First-principles data

Formula & Space group & Functional & Remark & Formation energy per atom [eV per atom] & experimental value \\
\hline
Mg3GaAlO6 & R3m, #160 & MACE-MPA-0 (machine-learned potential) & - & -2.6 & - \\
Bi2SbSe3 & P-3m1, #164 & DFT-LDA & - & -0.2 & - \\
ordered Na0.5Li0.5NbO3 & R32, #155 & GGA-PBE & - & -2.5 & - \\
Zn4SnSe5 & R-3m & GGA-PBEsol & - & -0.4 & - \\
La4Ti3O12 & R-3, #148 & GGA-PBE & - & -3.3 & - \\
ZnSnO2 & P4mm, #99 & DFT-LDA & doubtful: it includes the strain energy of another functional's geometry & -1.3 & - \\
Hf5NbC3N3 & P3m1, #156 & GGA-PBEsol & doubtful: it includes the strain energy of another functional's geometry & -1.4 & - \\
ordered In0.25Ga0.25Al0.5N & Cm, #8 & r2SCAN+rVV10 & doubtful: it includes the strain energy of another functional's geometry & -1.0 & - \\
Na3Li2CrO4 & Pmn2_1, #31 & PBE+U & - & -1.8 & - \\
Zn3InGaO6 & R3m, #160 & MACE-MPA-0 (machine-learned potential) & - & -1.7 & - \\
CrNiCl3Br3 & R3, #146 & rev-vdW-DF2 & - & -0.9 & - \\
stage-2 LiC12 & - & PET-OMat-S (machine-learned potential) & doubtful: it includes the strain energy of another functional's geometry & -0.1 & - \\
AgGaSeTe & R3m, #160 & DFT-LDA & doubtful: it includes the strain energy of another functional's geometry & 0.0 & - \\
RhCo & Fd-3m, #227 & GGA-PBEsol & doubtful: it includes the strain energy of another functional's geometry & 0.1 & - \\
rock-salt InN & Fm-3m, #225 & GGA-PBE & - & 0.3 & InN (P63mc): formation enthalpy -4.2 kcal/mol (298 K) \\
Ti2YScO6 & P3m1, #156 & MACE-MPA-0 (machine-learned potential) & - & -3.1 & - \\